Simulation summary

[r2SCAN] LiBaP (P-6m2), neutral Li vacancy, 54-atom cell, from the pure elements: formation energy = 1.8 eV
[LDA] Co3AgCu3 (R3m), (11-20) surface, 5.1 Å film (remark: doubtful: it includes the strain energy of another functional's geometry): surface formation energy = 2.5 J/m2
[rVV10] Sr2NiCuAs2 (P-6m2), neutral C interstitial, 24-atom cell, from the pure elements (remark: doubtful: it includes the strain energy of another functional's geometry): formation energy = 2.8 eV
[PBEsol] L12 TiIr3 (Pm-3m, No. 221), molybdenum-for-titanium substitution, substitution level 1/8: ΔE_sub = 1.2 eV
[sX-LDA] BeHg3S4 (P-43m, No. 215): median optical transition energy E_med = 5.145 eV
[r2SCAN] ZnAl (P4/mmm, No. 123), (1 1 0)-oriented surface, 9.9 Å slab: E_vac − EF = 4.5 eV
[PBEsol] Zn5SSe2Te2 (Cm, No. 8): bulk modulus B0 = 60 GPa
[r2SCAN] Hf3TiC4 (Cmce): D_calc = 10.41 g/cm3, average nearest-neighbor distance ⟨dNN⟩ = 2.309 angstrom, length of lattice vector a = 6.425 angstrom, length of lattice vector b = 11.11 angstrom, c = 5.646 angstrom, average distance from Ti to its 6 nearest neighbors = 2.310 angstrom
[HSE06] BeAg2SnTe4 (I-4, No. 82): E_f = -0.3 eV atom⁻¹
[r2SCAN] CaPb4Te2Se3 (Cm, No. 8) (remark: doubtful): harmonic mean of the directional hole effective masses = 0.394 m0
[SOGGA11] Sr2NbSbO7 (Cm, No. 8) (remark: doubtful: it includes the strain energy of another functional's geometry): E_f = -2.1 eV atom⁻¹
[vdW-DF3-opt2] In2Au2Sn (P-3m1, No. 164), (0001)-oriented surface, 12.8 Å slab (remark: doubtful): E_vac − EF = 4.2 eV
[GAM] Cu2Ti3O8 (C2/m) (remark: not the ground state): largest on-site spin moment = 0.532 μB
[PBEsol] WCrB (Pnma, No. 62), neutral tungsten-site vacancy, relative to the pure elements, supercell of 24 atoms: formation energy = 3.5 eV
[HSE06] MgV2O5 (Cmcm, No. 63), cadmium-for-vanadium substitution, 8.33% Cd substitution: calculated HOMO-LUMO energy gap ΔEHL = 1.128 eV, net spin magnetic moment per cell = 9 μB, largest on-site spin moment = 1.024 μB
[PBEsol] Ca2Rh2Zn (C2/c, No. 15): bulk modulus B0 = 76 GPa
[vdW-DF3-opt1] WRu2Zn (Fm-3m, No. 225) (remark: doubtful: it includes the strain energy of another functional's geometry): E_f = -0.1 eV atom⁻¹
[PBEsol] W3GaAl3Ge2 (C2, No. 5), (0 0 1)-oriented surface, 6.7 Å slab: surface formation energy = 2.2 J/m2
[r2SCAN] Hf3Fe2Ni (P4/mmm), Pd substituting for Ni, 1 in 4: ΔE_sub = -0.3 eV
[r2SCAN] BaScB2O6 (R-3, No. 148), germanium-for-boron substitution, substitution level 1/8: DOS within ~0.4 eV of EF = 0.401 states/eV per atom
[HSE03] In4Se3S, neutral selenium-site vacancy (site 3 of 6) in a sheet, cell size N_atoms = 32 (remark: doubtful): ionization potential = 5.8 eV
[LC-ωPBE] Cs3Li2Br5 (Cm, No. 8), sulfur-for-bromine substitution (3-fold site), substitution level 1/15 (remark: doubtful): calculated largest eigenvalue gap in the neighborhood of the Fermi level = 7.749 eV
[PET-OMat-S (machine-learned potential)] Au3Sn2Ge2 (C2/m, No. 12), (0 0 1)-oriented surface, 18.7 Å slab: surface formation energy = 0.7 J/m2
[TM] RhSb, thin film exposing the (001) face, ~10 Å thick, outermost Sb replaced by Ge: E_vac − EF = 4.4 eV